Calculated properties

r2SCAN gives Pd$_{13}$Te$_{2}$ in C2/m, no. 12 a ratio of the second-greatest to the greatest of the three principal plasma energies of 0.92, a share of sunlight that a flat surface absorbs of 32 %, a transmittance of daylight through a film 10 nm thick of 26 %, a plasmonic quality −ε1/ε2 at 633 nm of 0.57, a reflectance at 633 nm of 66 % and a contrast of the reflectance between polarisations at 633 nm of 5 points.
r2SCAN gives In$_{3}$Te$_{4}$ in R$\bar{3}$m, no. 166 a ratio of the second-greatest to the greatest of the three principal plasma energies of 1, a share of sunlight that a flat surface absorbs of 54 %, a transmittance of daylight through a film 10 nm thick of 26 %, a plasmonic quality −ε1/ε2 at 633 nm of 0.00, a reflectance at 633 nm of 45 % and a contrast of the reflectance between polarisations at 633 nm of 1 points.